Computed values

r²SCAN predicts that TaV5N10 (space group Cm) (remark: doubtful: the cell and its end members may not have kept one structure) has a ΔE_mix vs. Cmcm Ta3N5 and Cmcm V3N5 of 28.18 meV atom⁻¹.